First-principles data

polar o-phase (Pca21) HfO2 (010) film with 6 layers of metal ions and vacuum on both sides, polar axis c, 2×1 cell, bare, doped with 2 La for Hf and 1 O vacancy per 53 Å² cell, dopants in the outermost cation layer at the face with the higher vacuum level before doping
functional: r2SCAN on r2SCAN+rVV10 geometries
remark: not checked against measurements; includes a lasting rearrangement of the host
dopant solution energy (source: hexagonal La2O3, sink: monoclinic HfO2): -0.753 eV per La
vacuum-level step of the doped film minus that of the undoped film (each as the originally higher-level face minus the other): -2.38 eV

TaC [Fm-3m], in shear on (110) along [1-10], other stresses relaxed
functional: GGA-PBEsol
remark: the same calculation in r2SCAN missed its lab check; in r2SCAN an instability sets in before the peak
theoretical shear strength at the first true-stress peak: 40.7 GPa

the reaction SiH3Cl* → SiH3* + Cl* on Si-terminated TaSi2(10-12) precovered with 7.9 CH3 per nm², 1.53 nm² cell
functional: harmonic transition-state theory on rev-vdW-DF2
remark: this method missed its lab check on clean surfaces' barriers; the surface itself rearranges; the layer has a lower arrangement that the search missed; the barrier may be far too high, as the path may not begin at the reactant's lowest pose; the saddle has no imaginary mode on a rigid slab; further bonds break past the saddle
log10(k_rev/s⁻¹) at 300 °C, per site at unit coverages: -1.7

restructured C54 TiSi2(001) with 3.8 S nm⁻² adsorbed on the initially bare surface, cell area 1.57 nm²
functional: r2SCAN+rVV10
remark: a rebuilt layer, which a real surface needn't reach
Φ: 4.26 eV
Δφ vs. the unmodified surface: -0.24 eV

In-Ga-Zn oxide (amorphous, 10:1:1 metal atomic ratio), O atom (bonded to 4 In; 3.68 Å from the defect) at an O vacancy (charge +2; the missing O was bonded to 4 In; nearest metals In at 2.1 Å, In at 2.4 Å, In at 2.4 Å, In at 2.7 Å and In at 3.6 Å)
functional: r²SCAN
remark: such values missed their lab check; a learned potential made the glass
¹⁷O C_Q: 2.18 MHz
electric field gradient asymmetry parameter: 0.52

*BH3 → *BH2 + *H on Ir(211) predosed with boron to 3.7 atoms nm⁻², A = 1.09 nm²
functional: optB88-vdW//rev-vdW-DF2
remark: not checked against measurements; a bond is so stretched that an adsorbate may be little more than its pieces; an adsorbed state may be short-lived
energy of reaction with all species adsorbed separately: 0.13 eV

near-interface V_N–H defect in the Al2SiO5/GaN(0001) stack, d = 0.8 Å into GaN, interface 2: N-polar GaN(000-1)/Al2SiO5
functional: HSE
remark: one site in one model; a metastable level; includes a wider rearrangement of the stack; its depth differs with its charge; this method missed its lab check
+1/0 trap level above the GaN valence band edge: 1.66 eV

clean Rh(111), ordered monolayer of the carboxylic acid C13H23F3O2 (R-COOH → RCOO* + ½ H2, R = 12,12,12-trifluorododecyl), 4.02 molecules/nm², 1 per cell
functional: BEEF-vdW on rev-vdW-DF2 geometries
remark: this kind of calculation missed its lab check; such changes were mostly too negative
work-function modification Δϕ due to the coating: 0.00 eV

aqueous reaction with reactants H2O2 and Ge(OH)(GeH3)2(OGeH3) and products Ge(OH)(OOH)(GeH3)2 and GeH3(OH), un-ionized molecules at 1 M in pure water, without explicit solvation
functional: PBE0-D3(BJ)/SMD//B3LYP-D4
remark: checked against only a few measurements
reaction free energy at 25 °C: 3.1 kJ/mol

individual Mn atom on an uncovered MgO(100) substrate, adsorption only, no surface reaction
functional: r2SCAN+rVV10
remark: this method missed its lab check
adsorption energy relative to the isolated gas-phase atom (positive = exothermic): 0.98 eV

polar o-phase (Pca21) HfO2 (100) film with 6 layers of metal ions and vacuum on both sides, Ps ∥ c, 1×2 supercell, clean faces, 1 Si-for-Hf substitution(s) per 51 Å², located in the middle layers
functional: r2SCAN+rVV10
remark: not checked against measurements; includes the doped film's leaving its phase
silicon doping energy ΔE for film + SiO2 (α-cristobalite) → doped film + HfO2 (monoclinic): 0.226 eV per Si

Si diffusion along the Σ9 (114)[1-10] symmetric tilt grain boundary in bcc Mo
functional: r²SCAN
remark: this method missed its lab check
energy penalty for substitutional occupancy by Si relative to its most stable state there: 0.00 eV
E(Si_Mo + V_Mo pair) − E(most stable Si state there): 1.56 eV
energy penalty for Si as an interstitial or interstitialcy relative to its most stable state there: 1.02 eV

monoclinic gallium sesquioxide, Mg–Sn defect pair (Mg_Ga–Sn_Ga), charge 0, on the Ga site with 6 O at 1.94 to 2.07 Å, atom: O with 1 Ga at 1.82 Å, 1 Sn at 1.99 Å and 1 Mg at 2.04 Å, 2.0 Å from the defect
functional: PBEsol ΔSCF on r2SCAN geometries
remark: such values missed their lab check
O 1s XPS chemical shift vs. the equivalent site in the defect-free crystal: -0.09 eV
O 1s core-level binding energy shift relative to the average over O sites in the perfect crystal: -0.31 eV

amorphous indium-gallium oxide (2:1 In:Ga), In atom (bonded to 6 O; to 5 O without the defect; 2.71 Å from the defect) at interstitial H (charge +1; as a hydroxyl; nearest metals In at 2.5 Å, In at 2.6 Å, In at 2.7 Å, In at 2.7 Å and Ga at 3.2 Å)
functional: LAK on r2SCAN geometries
remark: such values missed their lab check, which had only other elements; a learned potential made the glass
¹¹⁵In NMR quadrupolar coupling parameter C_Q: 190 MHz

bare TiN(100), C atom (bonded to H and 2 C, and to Ti of the surface; C-C 1.36 to 1.48 Å, C-surface Ti 2.74 Å; one of 2 alike) of intact adsorbed pyridine, coverage 0.86 per nm²
functional: PBEsol ΔSCF on r2SCAN+rVV10 geometries
remark: not checked against measurements
core-level C 1s binding-energy shift (relative to C bonded to H and 2 C in gaseous pyridine, the lower in binding energy of 2 such, after adding the adsorbate-free surface's work function): -3.44 eV

CF4 on Ge(100)-(2×1) with each dimer atom capped by a single H, non-dissociative adsorption, θ = 0.78 nm⁻²
functional: rev-vdW-DF2//r2SCAN+rVV10
remark: not checked against measurements
adsorbate binding energy Eb (more negative = stronger binding): -0.14 eV

zinc-blende ZnSe [F-43m], interstitial Fe, charge +1, 3 unpaired electrons, no free-carrier scattering, 1e20 defects/cm³
functional: HSE06 (partly with r2SCAN force constants) + T-matrix and Boltzmann transport
remark: the same calculation in r2SCAN missed its lab check on dopants that give free carriers; the defect's scattering is probably a little low; leaves out scattering by the defect's spin or reorientation
thermal conductivity (lattice part, 200 K): 20.1 W/m-K
thermal conductivity (lattice part, 400 K): 10.4 W/m-K
thermal conductivity (lattice part, 600 K): 6.73 W/m-K

alpha-aluminum(III) oxide [No. 167], C–Ca defect pair (C_Al–Ca_Al), charge -3, spin 1/2, about C1 symmetry, nucleus: O with 3 Al at 1.75 to 1.83 Å, 2.4 Å from the atom with the most spin
functional: HSE
isotropic ¹⁷O HFCC: -53.1 MHz
anisotropic ¹⁷O hyperfine coupling constant b (A∥ = a + 2b): -10.1 MHz
¹⁷O quadrupolar coupling constant CQ: 3.46 MHz
asymmetry parameter η: 0.58
∫(ρ↑ − ρ↓) dV over the atom's Voronoi cell: 0.062 electrons
s-orbital spin population in the atom's PAW sphere: 0.006 electrons

pre-reactive complex for the oxidative addition reaction Ru(CO)4 + HBr → RuHBr(CO)4 in the gas phase, S = 0
functional: ωB97X-D3(BJ)
r(Br–H) of the scissile bond: 1.43 Å
Br-H Mayer bond order (bond broken by the reaction): 0.95
r_Ru–Br (bond formed during the reaction): 2.66 Å
Mayer bond order of the new Ru–Br bond made by the reaction: 0.43
r_Ru–H (bond formed during the reaction): 3.31 Å
Mayer bond order of the new Ru–H bond made by the reaction: 0.00

Al8As7Sb [No. 216], W on the Al site, ordered alloy, 16e Wyckoff site, mixed As3Sb1 coordination shell, average bond length 2.49 Å
functional: DD-RSH-CAM
remark: spin-orbit coupling matters here, and is left out; less sure for a partly filled d or f shell
charge-state transition level (1+/0) referenced to the VBM: 1.18 eV
charge-state transition level (1+/0) under the CBM: 0.60 eV

gas-phase dissociative ionization e⁻ + MnCp(OH) → MnCp + OH⁺ + 2 e⁻
functional: CCSD(T)//ωB97X-D3(BJ)
remark: not checked against measurements
thermochemical threshold Eth(0 K): 17.13 eV

OH-terminated amorphous SiO2 (4.1 OH nm⁻²), N atom (in C8H20HfN2; bonded to 2 C and Hf; one of 2 alike) of the adsorbed product of the step O-H* + O-Hf(NEt2)3* → (O)2Hf(NEt2)2* + HNEt2 (earlier: Hf(NEt2)4 binds at O-H and loses NEt2 as HNEt2), adsorbed at a surface density of 0.69 × 10¹⁴ per cm²
functional: HSE06 ΔSCF on r2SCAN+rVV10 geometries
remark: not checked against measurements; one small patch, and a learned potential made the glass; the surface is metastable, as it has a lower form; the product may have lower forms
ΔEB(N 1s) vs. N bonded to 2 C and Hf in gas-phase Hf[N(C2H5)2]4: 0.17 eV

Mn-for-Ti substitutional defect at the coincidence heterointerface between C54 TiSi2(001) and two stacked graphene sheets, 1 solute per 0.59 nm², 1:4 surface-cell match, 0.1° rotation, graphene strained -2.8% and -3.4%, a < b < c setting
functional: r2SCAN+rVV10
remark: the same calculation in r2SCAN missed its lab check; an idealized interface, with no sites tried inside the graphene; the fracture surfaces are metastable
Rice-Wang embrittlement energy per solute atom, signed negative for embrittlers and positive for cohesion enhancers, solute ending up on the TiSi2 fracture surface: -0.41 eV
shift in the work of separation per unit interface area due to segregation, for cleavage leaving the solute on TiSi2: -0.11 J/m²

Al_Si near the interface of the SiO2-capped polar faces of Al0.25Ga0.75N, 1.7 Å into the amorphous SiO2 from interface 1, the metal face, (0001), of Al0.25Ga0.75N against SiO2, at a site bonded to 4 O, Fermi level at the VBM of Al0.25Ga0.75N, against fcc Al and Si
functional: HSE
remark: one site in one model; a hybrid's energy for a metal is a doubtful reference; not checked against measurements
E_form(q = +1): 1.70 eV
E_form(q = 0): 2.34 eV
E_form(q = -1): 3.28 eV

amorphous SiO2 on amorphous InGaZnO4, Ga atom (bonded to 3 O at 1.85 to 1.94 Å and 2 Zn at 2.74 to 2.79 Å; 1.6 Å from the defect's centre; 2.8 Å into the amorphous InGaZnO4 from the interface) at an O vacancy (charge 0; 2.2 Å into the amorphous InGaZnO4 from the interface) in a stack
functional: HSE06 ΔSCF
remark: atoms' shifts narrowly missed their lab check; one small model of the interface
Ga 2p binding energy shift relative to the average inside the defect-free amorphous InGaZnO4: -0.02 eV

Hf0.5Zr0.5O2:Ag (Pca2₁, 6.25% cation-site substitution, 4.69% of O sites vacant for charge balance), no applied stress, random alloy modelled by one Hf15Zr15Ag2O61 SQS, single-domain, axis convention: 1 the longest axis, 3 parallel to P on the fluorite-referenced branch
functional: GGA-PBEsol
remark: not checked against measurements
d31 piezoelectric coefficient: 3.1 pm/V
d32 piezoelectric coefficient: -4.1 pm/V
d15 piezoelectric coefficient: 5.0 pm/V
d24 piezoelectric coefficient: 16.0 pm/V

a 4-atom Au cluster on monolayer 1T-SnS2, lowest flat-lying form
functional: r2SCAN+rVV10
min. d(Au–Au), intracluster: 2.60 Å
shortest distance to a surface S atom: 2.44 Å
qB(cluster): 0.28 e
cluster-projected net spin moment, Hirshfeld scheme: 0.0 μB
energy to detach the cluster from the support with its shape held frozen (positive if bound): 2.77 eV

O vacancy decorated with 2 H atoms near the amorphous ZrO2/amorphous SiO2 interface, at a depth of 0.3 Å in amorphous ZrO2 from interface 1
functional: HISS
remark: one site in one model; the passivant doesn't stay bonded at the defect; a nearby site is lower; a lower state of another sort isn't counted; an unsure charge correction; the same calculation in HSE06 missed its lab check
+4/+2 CTL referenced to the VBM of amorphous ZrO2: 3.16 eV

amorphous indium-gallium oxide (1:2 In:Ga), O atom (neighbours Ga at 1.85 Å (which has 4 O), Ga at 1.89 Å (4 O), Ga at 1.99 Å (4 O); 2.43 Å from the defect) at an O vacancy holding one H (charge 0; as H on metal; the missing O was bonded to 3 Ga; nearest metals Ga at 1.6 Å, Ga at 1.9 Å, Ga at 2.3 Å, In at 3.3 Å and In at 3.7 Å)
functional: HSE06 on r2SCAN geometries
remark: a learned potential made the glass; it may ionize in a larger cell; this form is never the stable one in HSE06
s-orbital spin population in the atom's PAW sphere: 0.010 electrons
p-projected spin density integrated over the atomic PAW sphere: 0.034 electrons

amorphous gallium-zinc oxide (1:2 Ga:Zn), Ga atom (neighbours O at 1.86, 1.89, 2.07 and 2.10 Å; H at 1.67 Å; nearest metal Zn at 2.83 Å; 1.67 Å from the defect) at an O vacancy holding one H (charge +1; as H on metal; the missing O was bonded to 1 Ga and 3 Zn; nearest metals Ga at 1.9 Å, Zn at 2.0 Å, Zn at 2.5 Å, Zn at 2.6 Å and Zn at 3.5 Å)
functional: LAK ΔSCF on r2SCAN geometries
remark: not checked against measurements; a learned potential made the glass; without the cell's charged background, about 0.2 eV higher per unit of positive charge
Ga 2p core-level shift (CLS) from the mean Ga binding energy in the pristine film: 0.29 eV

clean Ru(0001), one impact of a neutral 5 eV Cl atom, incidence: normal, aim offset: 0.1 Å from the highest Ru, impact parameters: 0.10 Å (Ru, top) and 1.48 Å (Ru, 2.0 Å below top), slab: 0 K, depth origin: highest host atom (negative = above)
functional: r2SCAN molecular dynamics
remark: one trajectory, not a mean
E_kin of the projectile at 1.3 fs: 6.75 eV
E_kin of the projectile at 11.4 fs: 7.82 eV
E_kin of the projectile at 20.8 fs: 8.16 eV
E_kin of the projectile at 32.2 fs: 0.20 eV
E_kin of the projectile at 38.4 fs: 1.56 eV
E_kin of the projectile at 55.9 fs: 2.31 eV

4H-carborundum [No. 186], Be–H defect pair (Be_Si–H_i), 4H polytype, charge 0, spin 1/2, on the quasi-cubic site of Si, about C1 symmetry, nucleus: Be with 1 H at 1.65 Å and 3 C at 1.74 to 1.93 Å, part of the defect, 1.93 Å from the atom with the most spin
functional: HSE
⁹Be Fermi contact parameter: 5.57 MHz
axial component b of the beryllium-9 hyperfine tensor (A∥ = A_iso + 2b): -1.78 MHz
⁹Be quadrupole coupling constant: 1.96 MHz
asymmetry parameter η: 0.81
∫(ρ↑ − ρ↓) dV over the atom's Voronoi cell: 0.050 electrons
s-orbital spin population in the atom's PAW sphere: -0.003 electrons